F added to a regular Ge-Ge bond near the nitridated GeO2/Ge(001) interface, 1.1 Å into the Ge from interface 2 by DFT-HSE06 (remark: one site in one model; its rebonding leaves an atom further out short of a bond; not checked against measurements) => binding energy E_b referenced to an isolated F atom, positive for a bound state, with the defect charge unchanged at +1 4.67 eV
V_O + F near the Al2O3/GaN(0001) interface, 4.8 Å into the amorphous Al2O3 from interface 1, the Ga face, (0001), of GaN against Al2O3 by DFT-HSE06 (remark: one site in one model; a lower state of another sort isn't counted; a lower structure may be missing; not checked against measurements) => E_b vs. free F atom (E_F = E_V of GaN, positive when bound) 4.77 eV, fluorine binding energy referenced to the isolated atom (Fermi energy at the center of the GaN bandgap, positive if favorable) 6.37 eV
O vacancy with added F near the amorphous HfO2/amorphous SiO2 interface (model 2), 0.3 Å into the amorphous HfO2 from interface 1 by DFT-HSE06 (remark: one site in one model; a lower structure may be missing; not checked against measurements) => F binding energy with E_F at the valence band edge of a-HfO2 (free-atom reference, positive = bound) 2.37 eV, energy required to remove the F atom to a free atom, with the Fermi level at midgap of amorphous HfO2 5.15 eV
V_O + F near the interface of a-HfO2 on a-Al2O3, 0.9 Å into the amorphous HfO2 from interface 1 by DFT-r2SCAN (remark: one site in one model; the defect moves or rebonds away from this site; a lower structure may be missing; not checked against measurements) => F binding energy with E_F at the valence band edge of a-HfO2 (free-atom reference, positive = bound) 3.31 eV, energy required to remove the F atom to a free atom, with the Fermi level at midgap of amorphous HfO2 5.53 eV
V_O + F near the interface of a-Hf0.5Zr0.5O2 on a-SiO2, 0.3 Å into the amorphous Hf0.5Zr0.5O2 from interface 1 by HISS (remark: one site in one model; includes a wider rearrangement of the stack; its depth differs with its charge; not checked against measurements) => F binding energy with E_F at the conduction band edge of a-Hf0.5Zr0.5O2 (free-atom reference, positive = bound) 7.01 eV
O vacancy with added F near the interface of orthorhombic Hf0.5Zr0.5O2(100) on amorphous Al2O3, 0.0 Å into the amorphous Al2O3 from interface 1 by DFT-HSE06 (remark: one site in one model; not checked against measurements) => binding energy E_b referenced to an isolated F atom, positive for a bound state, with the defect charge unchanged at +1 6.58 eV, binding energy E_b referenced to an isolated F atom, positive for a bound state, with the defect charge unchanged at 0 5.77 eV, binding energy E_b referenced to an isolated F atom, positive for a bound state, with the defect charge unchanged at -1 5.80 eV, binding energy (positive if bound) relative to a free F atom (Fermi level at the CBM of orthorhombic Hf0.5Zr0.5O2) 5.80 eV
an N vacancy with added F near the interface of Si3N4 on Si(001), 2.1 Å into the amorphous Si3N4 from interface 1 by DFT-HSE06 (remark: one site in one model; includes a wider rearrangement of the stack; the defect moves or rebonds away from this site; not checked against measurements) => binding energy E_b referenced to an isolated F atom, positive for a bound state, with the defect charge unchanged at 0 7.63 eV, BE relative to gas-phase atomic F (E_C − E_F = 0 in Si, positive = favorable binding) 7.63 eV
V_O–F complex near the a-Al2O3/β-Ga2O3(-201) interface, 5.0 Å into the amorphous Al2O3 from interface 1 by DFT-r2SCAN (remark: one site in one model; a lower structure may be missing; not checked against measurements) => binding energy (positive if bound) relative to a free F atom (Fermi level at the VBM of β-Ga2O3) 3.22 eV, binding energy (positive if bound) relative to a free F atom (Fermi level at mid-gap of β-Ga2O3) 4.73 eV, binding energy (positive if bound) relative to a free F atom (Fermi level at the CBM of β-Ga2O3) 6.24 eV
an N dangling bond (backed by two Si) with added F near the interface of Si3N4 on the polar faces of Al0.25Ga0.75N, 4.6 Å into the amorphous Si3N4 from interface 2, the N face, (000-1), of Al0.25Ga0.75N against Si3N4 by DFT-HSE06 (remark: one site in one model; the site was built around H, so may be tight; a lower structure may be missing; a nearby site is lower; a lower state of another sort isn't counted; not checked against measurements) => binding energy E_b referenced to an isolated F atom, positive for a bound state, with the defect charge unchanged at 0 2.40 eV, fluorine binding energy referenced to the isolated atom (Fermi energy at the center of the Al0.25Ga0.75N bandgap, positive if favorable) 2.13 eV
O vacancy with added F near the interface of nitrided SiO2 on the polar faces of 4H-SiC, 0.9 Å into the amorphous SiO2 from interface 1, the Si face, (0001), of 4H-SiC against nitrided SiO2 by HISS (remark: one site in one model; not checked against measurements) => binding energy E_b referenced to an isolated F atom, positive for a bound state, with the defect charge unchanged at +1 6.92 eV, binding energy E_b referenced to an isolated F atom, positive for a bound state, with the defect charge unchanged at 0 4.60 eV, F binding energy E_b (vs. free atom, positive = bound, E_F at the 4H-SiC VBM) 6.12 eV, fluorine binding energy referenced to the isolated atom (Fermi energy at the center of the 4H-SiC bandgap, positive if favorable) 5.43 eV, binding energy relative to an isolated F atom with the Fermi level at the conduction band minimum of 4H-SiC (positive = bound) 4.95 eV
oxygen vacancy with added fluorine near the interface between Al2O3 and (001) germanium, 0.4 Å into the amorphous Al2O3 from interface 1, the upper (001) face of Ge against Al2O3 by DFT-HSE06 (remark: one site in one model; includes a wider rearrangement of the stack; not checked against measurements) => binding energy E_b referenced to an isolated F atom, positive for a bound state, with the defect charge unchanged at 0 4.16 eV, F binding energy with respect to the isolated atom, Fermi energy at the valence-band edge of Ge (positive if binding is favourable) 4.62 eV, F detachment energy to a free atom (electron chemical potential at Ge midgap, positive if bound) 4.29 eV
O vacancy with added F near the amorphous SiO2/amorphous InGaZnO4 interface (model 2), 5.7 Å into the amorphous SiO2 from interface 2 by DFT-r2SCAN (remark: one site in one model; a lower state of another sort isn't counted; not checked against measurements) => F binding energy with E_F at the valence band edge of a-InGaZnO4 (free-atom reference, positive = bound) 5.20 eV, energy required to remove the F atom to a free atom, with the Fermi level at midgap of amorphous InGaZnO4 5.96 eV, F binding energy with E_F at the conduction band edge of a-InGaZnO4 (free-atom reference, positive = bound) 6.71 eV